DFT results

| compound | space group | case | functional | remark | ¹⁴N A-tensor eigenvalue of smallest magnitude [MHz] | intermediate-magnitude principal value of the ¹⁴N hyperfine tensor [MHz] | A(¹⁴N) principal value (largest in magnitude) [MHz] | core-polarization contribution to the ¹⁴N isotropic hyperfine coupling constant [MHz] |
|---|---|---|---|---|---|---|---|---|
| AlN | - | (H_{i} + B_{Al}) complex, charge 0, spin 1/2, about Cs symmetry, nucleus: N with 1 B at 1.60 Å and 3 Al at 1.92 to 1.93 Å, 1.6 Å from the atom with the most spin, mean of 2 alike | HSE | this charge is never the stable one | 6.02 | 6.52 | 13.6 | -1.29 |
| β-Si3N4 | - | (Si_{N} + Mg_{Si}) complex, charge 0, spin 1/2, on the N site with 3 Si at a mean 1.73 Å, about Cs symmetry, nucleus: N with 3 Si at 1.72 to 1.77 Å, 4.57 Å from the atom with the most spin | HSE | - | 34.8 | 35.2 | 47.5 | -3.49 |
| BN | F-43m | Si on B's site next to a vacancy of B, charge 0, spin 1, about Cs symmetry, nucleus: N with 3 B at 1.50 to 1.52 Å, 2.8 Å from the atom with the most spin, mean of 2 alike | HSE | - | 11.0 | 11.4 | 48.1 | -12.2 |
| GaN | - | (V_{Ga} + In_{Ga}) complex, charge -1, spin 1, about Cs symmetry, nucleus: N with 3 Ga at 1.92 to 1.93 Å, with the most spin, mean of 2 alike | HSE | - | -0.04 | 0.12 | 57.2 | -19.4 |